r2SCAN meta-GGA run on C (carbon) (Fd-3m), Si_C at a Lomer edge dislocation, Burgers vector 1/2⟨110⟩, line along ⟨110⟩, glide plane (001), core structure: 5/7 ring, one defect per 10.1 Å of line (remark: the crystal between the cell's cores is strongly sheared) finished: shortest interatomic distance to Si at the core in charge state 0 = 1.79 Å, Löwdin atomic charge of Si at the dislocation core (defect charge state 0) = 1.11 e, core-centre distance of the minimum-energy site, charge 0 = 1.4 Å, excess Voronoi volume, in the undecorated dislocation core, of the lowest-energy site for defect charge 0 = 29.4 %